Q: What does HISS + transition-state theory with r²SCAN prefactors give for amorphous InGaZnO4 with an O vacancy, quenched at a rate of 270 K/ps (168-atom supercell, sample 4) (remark: a learned potential made the glass; not checked against measurements; corrected for the glass's own relaxation)?
A: The log10 of the diffusion prefactor in cm²/s (charge +2, 100 to 400 °C) is -0.6.

Task: estimate the r²SCAN + transition-state theory result for hydrogen interstitial (H_i) in a-In-Ga-Zn-O with In:Ga:Zn = 1:3:2 (168-atom supercell, sample 3) (remark: a learned potential made the glass; the activation energy is too high, to judge by measurements).
Answer: log10 of the diffusion prefactor in cm²/s (charge +1, 100 to 400 °C) -1.8

Q: What does HISS + transition-state theory with r²SCAN prefactors give for oxygen vacancy in amorphous In–Zn–O (In:Zn = 5:1) (174-atom supercell, sample 6) (remark: a learned potential made the glass; not checked against measurements)?
A: The log10 of the diffusion prefactor in cm²/s (charge +2, 100 to 400 °C) is -0.7.

Q: What does HSE06 + transition-state theory with r²SCAN prefactors give for interstitial H in amorphous In-Zn oxide (In:Zn = 1:2) (156-atom sample no. 2) (remark: a learned potential made the glass; the activation energy is too high, to judge by measurements; corrected for the glass's own relaxation)?
A: The log10 of the diffusion prefactor in cm²/s (charge +1, 100 to 400 °C) is -1.1.

Task: estimate the HSE06 (relaxed in HSE06) + transition-state theory with r²SCAN prefactors result for oxygen vacancy in amorphous In–Zn–O (In:Zn = 1:1) (162-atom supercell, sample 4) (remark: a learned potential made the glass; not checked against measurements).
Answer: log10 of the diffusion prefactor in cm²/s (charge +2, 100 to 400 °C) -1.5

Task: estimate the DD-PBE0 + transition-state theory with r²SCAN prefactors result for interstitial hydrogen in amorphous indium zinc oxide (In:Zn = 2:1) (168-atom supercell, sample 5) (remark: a learned potential made the glass; the activation energy is too high, to judge by measurements).
Answer: log10 of the diffusion prefactor in cm²/s (charge +1, 100 to 400 °C) -0.9

Task: estimate the r²SCAN + transition-state theory result for interstitial H in amorphous In-Ga-Zn oxide (In:Ga:Zn = 3:2:1) (174-atom sample no. 5) (remark: a learned potential made the glass; the activation energy is too high, to judge by measurements).
Answer: log10 of the diffusion prefactor in cm²/s (charge +1, 100 to 400 °C) -2.7